Computed values

1. Ga2Si2O7 [P-1], temperature: 300: r2SCAN meta-GGA largest principal value of the r2SCAN BTE lattice thermal conductivity tensor at 300 K 16.53 W/(m K), isotropic average of the lattice thermal conductivity tensor at 300 K without isotopic disorder (phonon Boltzmann equation, r2SCAN meta-GGA) 14.22 W/(m K), four-phonon contribution to the total scattering rate of heat-carrying phonons at 300 K (BTE, r2SCAN) 7.6 %, phonon mean free path at which the normalized cumulative κ_L reaches 0.5 (BTE with r2SCAN, T = 300 K) 92.8 nm, κ_lat along the a axis at 300 K from the phonon Boltzmann equation in r2SCAN 15.83 W/(m K), κ_lat,b (300 K, BTE, r2SCAN) 12.19 W/(m K)
2. Sc2O2Se [P63/mmc]: r2SCAN meta-GGA largest principal value of the r2SCAN BTE lattice thermal conductivity tensor at 300 K 13.48 W/(m K)